Calculated properties

Crystal & Space group & Case & Method & Remark & Surface energy σ [J/m²] \\
\hline
Pd6P & P21/c & (100) surface & r²SCAN & - & 1.50 \\
BaCu2Sb2 & P4/nmm & (110) surface & r²SCAN & - & 0.62 \\
C8O4Se2 & Pnnm & (021) surface & r2SCAN+rVV10 & - & 0.20 \\
AcCu2Zn9 & I41/amd & (001) surface & r²SCAN & - & 1.32 \\
BaP2 & P21/c & (010) surface & r²SCAN & may be polar & 0.67 \\
TiTaC & P3m1 & (0001) surface & r²SCAN & - & 2.28 \\
silver orthosilicate & P42/n & (110) surface & r²SCAN & - & 0.66 \\
CrOF & Pmmn & (001) surface & r2SCAN+rVV10 & - & 0.22 \\